Relaxed structures from a DFT study of a regular Si atom (as a self-trapping site) near the interface of Si4O5N2 on Si(001)

They can include metastable forms and reference structures, such as a clean host or a free molecule. Learned potentials proposed many of the starting structures, and made any amorphous part.

A periodic cell (H6N22O54Si154), relaxed in r2SCAN:
236
Lattice="11.5491 0 0 0 11.5491 0 -0.5436 -0.5228 28.8671" pbc="T T T"
O 10.919 7.265 0.165
O 0.403 11.334 0.302
O 3.31 11.303 0.328
Si 10.308 11.407 0.495
Si 2.215 3.529 0.64
Si 9.299 3.823 0.569
O 5.143 5.997 0.594
Si 4.951 11.22 0.639
Si 4.568 7.508 0.663
Si 5.205 3.258 0.806
Si 9.474 7.42 1.005
Si 2.269 7.57 1.015
Si 1.852 11.333 1.123
Si 9.565 1.774 1.812
O 5.549 8.044 1.85
Si 9.55 9.562 1.949
Si 5.467 5.206 2.036
Si 1.794 5.502 2.01
Si 5.49 1.44 2.131
Si 1.844 1.813 2.229
Si 9.37 5.494 2.232
Si 5.529 9.636 2.298
Si 1.816 9.405 2.379
Si 7.585 1.712 3.262
Si 11.357 1.853 3.408
Si 11.402 5.543 3.42
Si 7.382 5.593 3.418
Si 7.617 9.639 3.387
Si 3.643 5.545 3.502
Si 11.333 9.446 3.508
Si 3.701 1.716 3.627
Si 3.682 9.552 3.745
Si 7.493 3.642 4.736
Si 7.493 7.6 4.704
Si 7.581 -0.074 4.814
Si 11.35 7.488 4.805
Si 11.359 11.442 4.777
Si 3.694 3.677 4.916
Si 11.376 3.696 4.859
Si 3.691 7.498 4.874
Si 3.636 11.441 5.048
Si 9.403 7.529 6.134
Si 1.661 -0.112 6.249
Si 9.474 -0.106 6.189
Si 1.741 3.682 6.238
Si 5.639 3.673 6.216
Si 9.411 3.7 6.164
Si 1.726 7.53 6.184
Si 5.634 7.554 6.182
Si 5.653 11.428 6.215
Si 9.414 5.631 7.543
Si 1.7 9.477 7.528
Si 5.608 9.486 7.542
Si 9.438 9.48 7.506
Si 1.715 1.782 7.613
Si 5.618 1.769 7.59
Si 9.448 1.794 7.57
Si 1.737 5.63 7.58
Si 5.643 5.629 7.554
Si 3.671 1.762 8.918
Si 7.527 1.77 8.94
Si 3.691 5.644 8.916
Si 11.348 5.64 8.932
Si 3.64 9.509 8.861
Si 7.525 9.502 8.899
Si 11.351 9.495 8.902
Si 11.357 1.788 8.961
Si 7.528 5.641 8.952
Si 3.651 7.616 10.246
Si -0.183 -0.151 10.314
Si 3.652 -0.157 10.279
Si 7.51 -0.148 10.313
Si -0.183 3.705 10.3
Si 3.676 3.688 10.258
Si 7.513 3.691 10.277
Si -0.18 7.602 10.275
Si 7.517 7.604 10.274
Si 1.766 3.675 11.639
Si 5.587 3.701 11.629
Si 9.426 3.659 11.623
Si 9.447 7.644 11.62
Si 5.569 7.686 11.605
Si 1.76 -0.154 11.686
Si 5.555 -0.14 11.661
Si 9.439 -0.137 11.676
Si 1.746 7.588 11.655
Si 5.511 5.718 12.836
Si 9.447 5.651 12.817
Si 5.554 1.777 13.022
Si 1.75 5.614 12.955
Si 1.75 1.771 13.061
Si 9.428 1.768 13.059
Si 1.801 9.49 13.091
Si 5.609 9.549 13.113
Si 9.438 9.527 13.083
Si 7.486 5.806 14.027
Si -0.243 5.507 14.201
Si 3.683 5.69 14.318
Si -0.186 1.722 14.428
Si 7.466 1.74 14.395
Si -0.16 9.476 14.407
Si 3.672 1.834 14.455
Si 3.716 9.493 14.54
Si 7.544 9.653 14.526
Si 7.295 3.891 15.268
Si -0.153 7.417 15.515
Si 7.5 7.569 15.588
Si 11.238 3.67 15.735
Si -0.15 -0.194 15.85
Si 3.769 -0.072 15.849
Si 3.587 3.83 15.773
Si 3.726 7.501 15.872
Si 7.619 0.006 16.087
Si 9.052 3.901 16.702
Si 5.615 4.451 16.82
Si 9.46 7.113 16.762
Si 1.661 6.946 16.906
Si 1.599 4.449 16.963
Si 5.763 6.809 16.963
Si 1.798 0.215 17.075
H 1.776 1.712 17.074
Si 5.59 -0.022 17.393
N 9.274 5.455 17.404
Si 9.696 0.009 17.496
O 8.306 2.749 17.688
O 1.389 7.894 18.232
O 5.295 10.153 18.302
O 6.064 3.93 18.36
N 9.731 7.673 18.4
N 5.692 1.316 18.537
O 1.606 3.796 18.457
O 6.268 6.984 18.522
O 9.451 10.288 18.482
O 10.285 1.161 18.553
Si 6.947 2.572 18.588
Si 9.68 6.044 18.938
Si 1.882 -0.006 19.426
Si 9.355 8.972 19.417
O 11.117 5.515 19.454
O 3.399 8.728 19.643
Si 1.792 8.426 19.7
Si 4.413 9.996 19.679
N 3.565 -0.036 19.855
Si 4.554 1.379 19.937
Si 1.849 3.118 19.901
H 4.088 3.628 19.933
Si 7.123 7.08 19.9
N 1.09 1.527 19.998
O 7.608 2.307 20.035
N 7.774 8.688 20.026
Si 10.905 1.366 20.058
N 3.533 2.785 20.075
N 8.475 5.946 20.125
N 1.163 10.04 20.06
O 1.339 7.156 20.686
O 7.544 -0.292 20.82
Si 0.442 5.749 20.804
O 10.344 9.061 20.753
O 10.605 0.045 20.931
O 10.239 2.575 20.912
O 1.359 4.361 20.921
O 5.412 9.733 20.918
H 6.133 6.847 20.952
Si 7.022 9.755 21.118
Si 7.159 1.238 21.185
Si -0.131 10.221 21.183
N 5.489 1.463 21.39
Si 9.024 5.663 21.726
N 10.758 5.882 22.026
O 8.653 4.172 22.227
Si 9.331 2.712 22.273
O 8.098 1.662 22.429
Si 4.939 2.708 22.561
O 8.112 6.705 22.562
O 7.363 9.281 22.64
O 0.489 10.351 22.681
Si 7.254 7.82 23.34
O 5.665 7.436 23.376
O 4.052 1.865 23.641
O 10.242 2.467 23.574
H 1.253 4.701 23.728
Si 10.97 6.152 23.719
O 10.81 7.734 24.076
Si 1.002 10.864 24.157
O 2.52 -0.115 24.275
H 7.024 4.45 24.272
N 0.867 5.44 24.302
O 3.245 8.076 24.338
O 9.659 5.521 24.457
O 0.076 0.539 24.655
Si 4.723 7.495 24.693
Si 3.606 0.932 24.891
Si 10.503 1.656 24.947
N 7.859 7.732 24.938
N 0.892 9.462 25.131
N 7.118 4.934 25.157
Si 8.396 6.061 25.321
O 4.609 6.004 25.365
Si 10.918 8.736 25.352
O 9.807 9.901 25.439
O 4.899 0.138 25.451
Si 2.211 8.478 25.544
O 9.205 0.903 25.562
N 5.394 8.585 25.842
O 10.981 2.765 26.005
Si 1.363 5.516 25.956
N 7.289 10.52 26.042
O 3.052 1.878 26.1
Si 7.075 8.801 26.056
Si 5.74 5.117 26.157
O 1.828 7.045 26.209
Si 8.912 11.005 26.235
O 2.477 4.409 26.358
Si 5.939 -0.135 26.675
O 10.889 7.89 26.725
O 2.971 9.354 26.661
N 5.104 3.635 26.767
N 8.88 6.119 26.947
Si 3.409 3.225 26.975
N 0.024 5.234 27.012
Si 4.463 9.067 27.187
O 6.481 1.264 27.288
Si -0.386 3.601 27.364
O 6.301 5.989 27.421
Si 10.469 6.484 27.428
O 7.465 8.343 27.572
O 9.245 11.029 27.827
Si 6.088 2.725 27.908
N 5.118 10.492 27.911
Si 7.633 6.752 27.953
O 0.732 2.796 28.196
O 4.375 7.849 28.226
O 7.455 3.406 28.443
O 9.918 3.61 28.363
H 1.215 7.3 28.524
N 3.202 2.947 28.702

A periodic cell (H6N22O54Si154), relaxed in r2SCAN:
236
Lattice="11.5491 0 0 0 11.5491 0 -0.5436 -0.5228 28.8671" pbc="T T T"
O 10.916 7.28 0.165
O 0.397 11.327 0.308
O 3.308 11.295 0.348
Si 10.303 11.409 0.516
Si 2.187 3.541 0.631
Si 9.292 3.831 0.552
O 5.138 5.998 0.591
Si 4.563 7.509 0.67
Si 4.947 11.221 0.67
Si 5.169 3.262 0.8
Si 9.475 7.431 1.011
Si 2.267 7.565 1.027
Si 1.845 11.328 1.135
Si 9.568 1.783 1.812
O 5.565 8.042 1.84
Si 5.461 5.203 2.032
Si 1.793 5.498 2.022
Si 9.553 9.562 1.967
Si 5.487 1.45 2.132
Si 1.841 1.814 2.225
Si 9.377 5.493 2.224
Si 5.537 9.626 2.312
Si 1.817 9.399 2.391
Si 7.589 1.707 3.261
Si 11.359 1.845 3.411
Si 11.402 5.533 3.425
Si 7.387 5.578 3.412
Si 7.622 9.626 3.402
Si 3.649 5.535 3.508
Si 11.337 9.435 3.521
Si 3.701 1.707 3.628
Si 3.689 9.535 3.753
Si 7.505 3.629 4.737
Si 7.505 7.581 4.709
Si 7.59 -0.083 4.818
Si 11.359 7.474 4.812
Si 11.368 11.431 4.782
Si 3.709 3.663 4.917
Si 11.386 3.683 4.862
Si 3.704 7.483 4.883
Si 3.651 11.428 5.05
Si 9.415 7.507 6.141
Si 1.756 3.662 6.234
Si 5.655 3.652 6.219
Si 9.424 3.68 6.167
Si 1.74 7.509 6.188
Si 5.651 7.532 6.191
Si 1.676 11.417 6.249
Si 5.668 11.409 6.223
Si 9.485 11.425 6.195
Si 9.435 5.606 7.547
Si 1.722 9.456 7.528
Si 9.457 9.458 7.513
Si 5.641 1.748 7.598
Si 1.736 1.761 7.608
Si 9.468 1.774 7.575
Si 1.759 5.603 7.576
Si 5.666 5.604 7.56
Si 5.634 9.464 7.554
Si 3.69 1.736 8.917
Si 3.711 5.613 8.915
Si 11.376 5.605 8.926
Si 3.661 9.481 8.865
Si 7.554 9.471 8.919
Si 11.378 9.466 8.902
Si 7.553 1.742 8.95
Si -0.166 1.76 8.958
Si 7.554 5.609 8.958
Si 3.679 7.581 10.244
Si -0.146 -0.179 10.311
Si 3.675 -0.182 10.278
Si 7.547 -0.175 10.33
Si -0.151 3.673 10.299
Si 3.698 3.657 10.259
Si 7.546 3.662 10.288
Si -0.139 7.562 10.263
Si 7.556 7.561 10.291
Si 1.792 3.64 11.646
Si 9.468 3.618 11.629
Si 5.611 3.67 11.624
Si 5.593 7.638 11.606
Si 9.508 7.579 11.62
Si 1.789 -0.18 11.695
Si 5.577 -0.17 11.658
Si 9.492 -0.172 11.684
Si 1.778 7.545 11.655
Si 9.516 5.593 12.844
Si 5.528 5.673 12.849
Si 5.582 1.75 13.015
Si 1.786 5.574 12.965
Si 1.78 1.742 13.081
Si 9.49 1.735 13.074
Si 1.837 9.45 13.082
Si 5.633 9.509 13.093
Si 9.512 9.466 13.059
Si 7.525 5.753 14.001
Si -0.172 5.437 14.255
Si 3.699 5.631 14.346
Si 7.507 1.69 14.364
Si -0.104 9.42 14.421
Si 7.602 9.583 14.446
Si -0.136 1.705 14.484
Si 3.711 1.818 14.462
Si 3.743 9.443 14.531
Si 7.384 3.838 15.241
Si -0.105 7.357 15.539
Si 7.517 7.527 15.539
Si 3.828 -0.11 15.814
Si 3.642 3.786 15.838
Si -0.09 -0.246 15.867
Si -0.17 3.638 15.863
Si 3.739 7.454 15.879
Si 7.703 -0.1 15.983
Si 9.154 3.894 16.67
Si 9.463 7.11 16.73
Si 5.705 4.4 16.789
Si 5.786 6.769 16.93
H 1.806 1.74 17.013
Si 1.691 6.885 16.962
Si 1.875 0.247 17.051
Si 1.752 4.378 17.224
Si 5.71 -0.141 17.266
N 9.248 5.458 17.376
Si 9.72 -0.026 17.47
O 8.463 2.724 17.65
O 1.343 7.919 18.209
O 5.245 10.103 18.236
N 5.945 1.187 18.336
O 6.175 3.845 18.298
N 9.641 7.69 18.371
O 10.281 1.121 18.537
Si 7.085 2.498 18.483
O 6.24 7.022 18.492
O 9.399 10.294 18.481
O 1.943 3.808 18.756
Si 9.589 6.065 18.914
Si 1.813 0.047 19.388
Si 4.496 1.665 19.381
O 11.037 5.591 19.43
Si 9.307 8.979 19.408
O 3.355 8.676 19.615
Si 4.412 9.898 19.61
Si 1.73 8.452 19.676
N 3.545 -0.117 19.912
Si 7.061 7.113 19.887
N 1.019 1.529 19.998
O 7.625 2.296 19.987
N 7.729 8.717 20.037
N 1.116 10.075 20.018
Si 10.847 1.356 20.058
N 8.394 5.972 20.113
Si 1.801 3.16 20.275
O 1.238 7.235 20.688
O 10.315 9.058 20.733
Si 0.297 5.859 20.811
O 7.414 -0.25 20.859
H 3.548 -0.057 20.934
O 10.526 0.035 20.937
O 10.155 2.552 20.911
H 6.05 6.893 20.921
O 5.358 9.693 20.896
O 1.063 4.454 21.036
Si 7.044 1.303 21.13
N 5.36 1.594 21.108
Si 6.97 9.776 21.126
Si -0.171 10.233 21.159
N 2.93 2.823 21.437
Si 8.935 5.711 21.721
N 10.628 6.025 22.024
Si 4.186 2.183 22.13
O 8.6 4.208 22.211
Si 9.224 2.723 22.252
O 7.932 1.738 22.412
O 7.994 6.718 22.559
O 0.499 10.373 22.642
O 7.302 9.316 22.653
O 5.601 7.479 23.383
Si 7.188 7.854 23.35
O 10.113 2.465 23.566
H 1.235 4.815 23.642
O 4.286 1.868 23.691
Si 10.906 6.218 23.71
O 10.766 7.792 24.106
Si 0.989 10.915 24.116
O 2.511 -0.013 24.188
N 0.812 5.493 24.267
O 3.216 8.129 24.346
H 7.088 4.373 24.36
O 9.612 5.564 24.455
O 0.041 0.576 24.6
Si 4.685 7.535 24.712
Si 3.62 0.963 24.896
Si 10.466 1.685 24.93
N 7.808 7.764 24.943
N 0.881 9.529 25.121
N 7.093 4.967 25.176
Si 8.363 6.106 25.329
O 4.583 6.041 25.38
Si 10.907 8.796 25.372
O 4.837 0.106 25.502
O 9.784 9.944 25.458
O 9.197 0.938 25.613
Si 2.181 8.523 25.551
Si 1.324 5.553 25.918
N 5.362 8.619 25.86
O 3.04 1.946 26.046
O 10.996 2.799 25.96
Si 7.043 8.834 26.072
N 7.265 10.552 26.058
Si 5.716 5.155 26.172
O 1.794 7.081 26.189
O 2.447 4.454 26.338
Si 8.888 11.037 26.265
Si 5.914 -0.123 26.706
O 10.892 7.949 26.748
O 2.94 9.385 26.679
N 5.079 3.675 26.774
N 8.866 6.18 26.947
Si 3.382 3.276 26.963
N -0.008 5.269 26.982
Si 4.431 9.09 27.209
O 6.443 1.294 27.282
Si -0.411 3.631 27.33
O 6.287 6.031 27.427
Si 10.459 6.53 27.423
O 7.439 8.381 27.587
Si 6.056 2.752 27.915
N 5.107 10.5 27.942
O 9.219 11.035 27.856
Si 7.62 6.792 27.965
O 0.695 2.836 28.189
O 4.337 7.86 28.231
O 9.867 3.611 28.296
O 7.417 3.425 28.468
H 1.221 7.284 28.531
N 3.17 2.96 28.683

A periodic cell (H6N22O54Si154, charge +1, net moment 1 μB), relaxed in r2SCAN:
236
Lattice="11.5491 0 0 0 11.5491 0 -0.5436 -0.5228 28.8671" pbc="T T T"
O 10.907 7.301 0.171
O 3.297 11.326 0.305
O 0.39 11.357 0.284
Si 10.296 11.427 0.485
Si 2.205 3.548 0.644
Si 9.283 3.846 0.564
O 5.135 6.028 0.573
Si 4.564 7.542 0.638
Si 4.94 11.264 0.601
Si 5.194 3.279 0.797
Si 9.46 7.453 1.01
Si 2.266 7.589 1.006
Si 1.84 11.353 1.106
Si 9.556 1.793 1.804
O 5.557 8.078 1.815
Si 5.46 5.234 2.014
Si 1.794 5.522 2.009
Si 9.546 9.589 1.953
Si 5.483 1.462 2.12
Si 1.838 1.825 2.226
Si 9.364 5.516 2.226
Si 5.534 9.67 2.263
Si 1.812 9.425 2.367
Si 7.579 1.722 3.255
Si 11.351 1.862 3.403
Si 7.375 5.605 3.409
Si 11.399 5.556 3.414
Si 7.61 9.657 3.381
Si 3.647 5.561 3.496
Si 11.334 9.459 3.505
Si 3.698 1.725 3.623
Si 3.689 9.569 3.722
Si 7.49 3.651 4.728
Si 7.491 7.612 4.696
Si 7.578 -0.064 4.812
Si 11.351 7.498 4.8
Si 11.36 11.451 4.775
Si 3.697 3.688 4.909
Si 11.375 3.705 4.852
Si 3.697 7.516 4.863
Si 3.642 11.447 5.042
Si 9.403 7.533 6.127
Si 1.666 -0.111 6.245
Si 9.474 -0.104 6.186
Si 1.743 3.686 6.231
Si 5.641 3.674 6.214
Si 9.411 3.703 6.157
Si 1.732 7.536 6.176
Si 5.637 7.559 6.181
Si 5.656 11.428 6.218
Si 9.417 5.633 7.536
Si 1.705 9.477 7.527
Si 5.616 9.484 7.549
Si 9.442 9.48 7.503
Si 1.721 1.783 7.607
Si 5.624 1.769 7.591
Si 9.452 1.796 7.566
Si 1.742 5.632 7.574
Si 5.649 5.63 7.552
Si 3.677 1.756 8.917
Si 7.536 1.763 8.942
Si 3.696 5.638 8.913
Si 11.351 5.636 8.926
Si 3.645 9.5 8.864
Si 7.538 9.493 8.907
Si 11.355 9.488 8.899
Si 11.362 1.782 8.956
Si 7.537 5.634 8.952
Si 3.659 7.604 10.25
Si -0.177 -0.158 10.311
Si 3.658 -0.165 10.279
Si 7.526 -0.157 10.32
Si -0.178 3.698 10.295
Si 3.684 3.681 10.257
Si 7.527 3.683 10.279
Si -0.175 7.594 10.274
Si 7.536 7.59 10.284
Si 9.44 3.642 11.631
Si 1.771 3.664 11.633
Si 5.599 3.692 11.625
Si 9.466 7.617 11.641
Si 5.582 7.667 11.605
Si 1.764 -0.167 11.685
Si 5.564 -0.156 11.659
Si 9.457 -0.152 11.689
Si 1.749 7.566 11.655
Si 9.479 5.619 12.846
Si 5.532 5.703 12.843
Si 5.569 1.763 13.012
Si 1.755 5.593 12.962
Si 1.747 1.76 13.056
Si 9.449 1.752 13.078
Si 1.805 9.469 13.083
Si 5.621 9.53 13.11
Si 9.454 9.508 13.097
Si 7.508 5.784 14.037
Si -0.213 5.445 14.249
Si 3.692 5.678 14.311
Si 7.473 1.726 14.396
Si 3.678 1.837 14.428
Si -0.139 9.429 14.423
Si -0.165 1.708 14.461
Si 3.72 9.455 14.525
Si 7.551 9.629 14.532
Si 7.316 3.869 15.28
Si -0.129 7.365 15.537
Si 7.522 7.548 15.598
Si 3.779 -0.086 15.791
Si -0.266 3.621 15.838
Si 3.605 3.817 15.761
Si -0.144 -0.234 15.859
Si 3.733 7.475 15.879
Si 7.622 -0.011 16.094
Si 9.058 3.858 16.732
Si 5.62 4.441 16.811
Si 9.479 7.077 16.777
Si 1.683 6.887 16.933
Si 1.835 0.207 17.044
Si 5.774 6.793 16.956
H 1.79 1.699 17.109
Si 1.691 4.383 17.075
Si 5.558 -0.018 17.35
N 9.272 5.42 17.423
Si 9.694 -0.025 17.496
O 8.277 2.722 17.727
O 1.382 7.87 18.236
O 5.189 10.168 18.276
O 6.037 3.927 18.363
N 9.761 7.631 18.422
O 10.268 1.141 18.548
N 5.593 1.32 18.533
O 6.252 6.99 18.526
O 9.469 10.254 18.49
Si 6.908 2.581 18.606
O 1.954 3.713 18.569
Si 9.685 6 18.954
Si 1.784 -0.044 19.379
Si 9.367 8.935 19.419
O 11.117 5.438 19.473
Si 1.754 8.369 19.712
O 3.376 8.646 19.681
Si 4.436 9.849 19.663
Si 7.12 7.053 19.898
N 3.537 -0.139 20.027
Si 4.574 1.384 19.954
N 1.067 1.489 19.993
N 7.778 8.666 20.016
Si 10.874 1.352 20.052
O 7.523 2.289 20.066
Si 1.92 3.076 20.056
N 8.467 5.919 20.131
N 1.143 10.007 20.059
N 3.499 2.598 20.598
O 1.306 7.114 20.701
O 7.515 -0.305 20.818
Si 0.411 5.703 20.84
O 10.336 9.036 20.773
O 10.574 0.024 20.918
O 10.214 2.562 20.904
H 6.128 6.832 20.95
O 5.424 9.672 20.905
H 3.382 -0.193 21.045
O 1.322 4.313 21.001
Si 7.046 9.727 21.118
Si 7.156 1.216 21.238
Si -0.156 10.209 21.193
N 5.477 1.378 21.429
Si 8.995 5.648 21.742
N 10.724 5.867 22.042
Si 4.425 2.581 22.144
O 8.618 4.152 22.233
Si 9.331 2.708 22.284
O 8.12 1.633 22.451
O 8.08 6.697 22.559
O 7.371 9.277 22.64
O 0.503 10.381 22.663
Si 7.235 7.816 23.347
O 5.642 7.458 23.358
O 3.801 2.008 23.528
O 10.258 2.488 23.571
Si 10.942 6.162 23.734
H 1.129 4.627 23.791
O 10.79 7.747 24.073
O 2.523 -0.095 24.233
Si 0.996 10.886 24.155
H 7.082 4.373 24.345
N 0.845 5.453 24.302
O 3.222 8.099 24.313
O 9.627 5.532 24.462
O 0.081 0.567 24.648
Si 4.702 7.524 24.679
Si 3.563 1.021 24.829
N 7.832 7.745 24.941
Si 10.508 1.682 24.955
N 0.87 9.484 25.111
N 7.1 4.954 25.17
O 4.913 0.28 25.337
Si 8.375 6.082 25.34
Si 10.895 8.759 25.348
O 4.594 6.035 25.353
O 9.785 9.926 25.421
Si 2.19 8.499 25.524
O 9.207 0.93 25.56
N 5.369 8.629 25.813
O 10.994 2.797 25.998
Si 1.339 5.543 25.96
Si 7.049 8.839 26.045
N 7.264 10.56 26.001
O 3.026 1.934 26.059
Si 5.718 5.15 26.161
O 1.805 7.072 26.188
Si 8.891 11.031 26.225
O 2.46 4.447 26.364
Si 5.91 -0.07 26.604
O 2.945 9.388 26.629
O 10.876 7.92 26.722
N 5.082 3.67 26.763
Si 3.39 3.261 26.974
N 0.004 5.264 27.017
N 8.864 6.16 26.958
O 6.472 1.31 27.241
Si 4.437 9.114 27.16
Si -0.398 3.628 27.369
O 6.282 6.042 27.407
Si 10.455 6.518 27.437
O 7.439 8.39 27.561
N 5.077 10.564 27.843
O 9.22 11.037 27.816
Si 6.074 2.754 27.898
Si 7.613 6.801 27.958
O 0.715 2.823 28.202
O 4.358 7.901 28.205
O 9.89 3.622 28.341
O 7.433 3.439 28.444
H 1.204 7.31 28.517
N 3.187 2.96 28.692

A periodic cell (H6N22O54Si154, charge +2), relaxed in r2SCAN:
236
Lattice="11.5491 0 0 0 11.5491 0 -0.5436 -0.5228 28.8671" pbc="T T T"
O 10.915 7.333 0.175
O 3.301 11.337 0.301
O 0.396 11.368 0.28
Si 10.302 11.438 0.492
Si 9.29 3.861 0.569
O 5.142 6.039 0.572
Si 4.567 7.552 0.638
Si 4.941 11.277 0.615
Si 2.198 3.568 0.664
Si 5.199 3.296 0.822
Si 9.469 7.473 1.022
Si 2.27 7.599 1.011
Si 1.844 11.363 1.107
Si 9.56 1.805 1.805
O 5.575 8.094 1.797
Si 5.469 5.256 2.022
Si 1.794 5.537 2.021
Si 9.55 9.606 1.962
Si 5.486 1.471 2.131
Si 1.838 1.832 2.231
Si 9.374 5.53 2.228
Si 5.54 9.678 2.268
Si 1.815 9.436 2.368
Si 7.585 1.729 3.259
Si 11.352 1.867 3.407
Si 7.384 5.616 3.412
Si 11.402 5.566 3.423
Si 7.614 9.667 3.387
Si 3.651 5.569 3.5
Si 11.339 9.466 3.51
Si 3.697 1.731 3.628
Si 3.692 9.572 3.722
Si 7.494 3.659 4.728
Si 7.495 7.62 4.699
Si 7.581 -0.056 4.817
Si 11.354 7.507 4.805
Si 11.363 11.456 4.779
Si 3.7 3.695 4.911
Si 11.377 3.71 4.855
Si 3.7 7.522 4.866
Si 3.645 11.449 5.043
Si 9.406 7.538 6.129
Si 1.669 -0.11 6.247
Si 9.477 -0.101 6.189
Si 1.746 3.688 6.231
Si 5.644 3.677 6.213
Si 9.413 3.706 6.157
Si 1.735 7.539 6.179
Si 5.641 7.562 6.181
Si 5.658 11.431 6.219
Si 5.651 5.631 7.55
Si 9.419 5.634 7.534
Si 1.708 9.478 7.529
Si 5.619 9.485 7.549
Si 9.444 9.482 7.504
Si 1.725 1.785 7.606
Si 5.627 1.771 7.59
Si 9.454 1.798 7.565
Si 1.744 5.633 7.573
Si 3.68 1.756 8.915
Si 7.538 1.761 8.94
Si 3.699 5.635 8.91
Si 7.538 5.632 8.948
Si 11.352 5.634 8.922
Si 3.648 9.497 8.864
Si 7.541 9.49 8.907
Si 11.356 9.486 8.898
Si 11.364 1.781 8.952
Si 3.661 7.598 10.248
Si -0.176 -0.161 10.306
Si 3.659 -0.168 10.275
Si 7.528 -0.159 10.317
Si -0.177 3.696 10.29
Si 3.686 3.678 10.255
Si 7.528 3.681 10.275
Si -0.175 7.589 10.27
Si 7.538 7.584 10.281
Si 9.44 3.638 11.624
Si 1.771 3.661 11.627
Si 5.601 3.688 11.621
Si 1.748 7.557 11.648
Si 9.467 7.605 11.637
Si 5.585 7.657 11.602
Si 1.764 -0.173 11.678
Si 5.565 -0.163 11.653
Si 9.459 -0.158 11.684
Si 9.481 5.608 12.848
Si 5.538 5.695 12.845
Si 1.743 1.754 13.046
Si 5.57 1.757 13.003
Si 1.753 5.585 12.957
Si 9.448 1.749 13.069
Si 1.803 9.461 13.071
Si 5.622 9.521 13.102
Si 9.456 9.498 13.087
Si 7.513 5.771 14.044
Si -0.21 5.428 14.25
Si 3.692 5.673 14.302
Si 7.474 1.72 14.387
Si 3.675 1.833 14.411
Si -0.138 9.41 14.41
Si -0.169 1.703 14.452
Si 3.717 9.438 14.511
Si 7.553 9.611 14.52
Si 7.32 3.853 15.289
Si -0.125 7.35 15.533
Si 7.529 7.539 15.602
Si 3.603 3.808 15.746
Si -0.16 -0.249 15.835
Si 3.77 -0.096 15.764
Si -0.262 3.604 15.846
Si 3.734 7.466 15.875
Si 7.63 -0.025 16.072
Si 9.063 3.848 16.741
Si 5.609 4.437 16.799
Si 9.487 7.067 16.777
Si 1.687 6.87 16.925
Si 1.818 0.202 17.007
Si 5.775 6.787 16.951
H 1.774 1.692 17.107
Si 1.703 4.366 17.073
Si 5.562 -0.049 17.295
N 9.274 5.411 17.426
Si 9.69 -0.049 17.483
O 8.282 2.734 17.779
O 1.375 7.848 18.233
O 5.204 10.141 18.237
O 5.994 3.915 18.369
N 9.777 7.615 18.429
O 10.252 1.123 18.543
N 5.596 1.299 18.508
O 6.243 6.979 18.529
O 9.48 10.238 18.492
Si 6.893 2.594 18.605
O 2.009 3.689 18.581
Si 9.688 5.986 18.956
Si 1.751 -0.071 19.328
Si 9.38 8.918 19.418
O 11.116 5.411 19.483
Si 4.446 9.809 19.612
Si 1.751 8.345 19.703
O 3.377 8.622 19.668
Si 4.577 1.321 19.88
Si 7.122 7.038 19.892
N 3.527 -0.165 19.966
Si 10.844 1.33 20.047
N 1.045 1.469 19.987
Si 1.856 3.055 20.049
N 7.785 8.652 20.009
N 1.143 9.99 20.048
O 7.42 2.308 20.107
N 8.467 5.905 20.133
N 3.458 2.532 20.652
O 1.311 7.095 20.702
O 7.524 -0.315 20.805
Si 0.401 5.697 20.848
O 10.344 9.021 20.781
O 10.562 0.004 20.917
O 10.173 2.536 20.9
H 6.132 6.826 20.949
O 5.425 9.684 20.87
H 3.353 -0.272 20.976
O 1.304 4.285 21.009
Si 7.048 9.708 21.102
Si 7.166 1.186 21.248
Si -0.151 10.199 21.191
N 5.447 1.273 21.435
Si 8.993 5.651 21.749
Si 4.22 2.159 22.113
N 10.721 5.866 22.051
O 8.604 4.152 22.238
Si 9.315 2.711 22.293
O 8.09 1.637 22.469
O 8.081 6.709 22.554
O 7.358 9.283 22.63
O 0.538 10.413 22.646
Si 7.236 7.823 23.35
O 5.644 7.462 23.358
O 3.845 2.139 23.626
O 10.248 2.493 23.571
Si 10.946 6.18 23.743
H 1.045 4.579 23.854
O 10.813 7.769 24.071
Si 1.001 10.918 24.145
O 2.532 -0.007 24.195
N 0.849 5.464 24.306
O 3.234 8.12 24.305
H 7.131 4.341 24.399
O 9.624 5.554 24.46
O 0.093 0.598 24.639
Si 4.709 7.538 24.684
Si 3.55 1.036 24.929
N 7.837 7.764 24.94
Si 10.514 1.705 24.967
N 0.887 9.519 25.099
N 7.105 4.974 25.183
Si 10.91 8.786 25.346
O 4.915 0.309 25.359
O 4.601 6.049 25.356
Si 8.38 6.103 25.352
O 9.797 9.951 25.41
Si 2.203 8.526 25.516
O 9.219 0.95 25.571
N 5.375 8.648 25.811
O 11.013 2.829 25.989
Si 1.341 5.57 25.969
Si 7.055 8.856 26.048
N 7.271 10.581 25.999
O 3.002 1.967 26.109
Si 5.723 5.169 26.176
O 1.806 7.102 26.174
Si 8.902 11.046 26.233
O 2.467 4.479 26.374
Si 5.93 -0.057 26.633
O 2.96 9.426 26.609
O 10.889 7.948 26.718
N 5.082 3.688 26.775
Si 3.391 3.309 27.022
N 0.008 5.29 27.024
N 8.874 6.19 26.965
O 6.478 1.333 27.249
Si 4.443 9.13 27.163
Si -0.391 3.652 27.374
O 6.29 6.069 27.411
Si 10.464 6.549 27.445
O 7.444 8.413 27.563
O 9.226 11.041 27.819
Si 6.076 2.773 27.921
N 5.085 10.576 27.851
Si 7.621 6.825 27.97
O 0.728 2.851 28.201
O 4.34 7.908 28.192
O 9.887 3.628 28.329
O 7.435 3.462 28.452
H 1.217 7.314 28.517
N 3.189 2.991 28.722
